tungsten at the Σ7 (0001) twist grain boundary in hexagonal close-packed ruthenium, energetically preferred site, 1.33 nm² of boundary area per solute atom | r2SCAN meta-GGA | shortest W–Ru interatomic distance involving the solute 2.66 Å | Bader charge on the W solute atom 0.85 e | V_Voronoi of the W solute 13.9 Å³
tungsten at the coincidence interface joining Ru(0001) to bcc Ta(110), energetically preferred site, coverage of one solute per 0.76 nm², surface cells matched 6:5, misorientation 19.5°, Ta in-plane strains 0.2% and -1.8% | r2SCAN meta-GGA (remark: an idealized interface, with no sites tried inside the Ta) | shortest W–Ru interatomic distance involving the solute 2.64 Å | Bader charge on the W solute atom 0.92 e | V_Voronoi of the W solute 13.7 Å³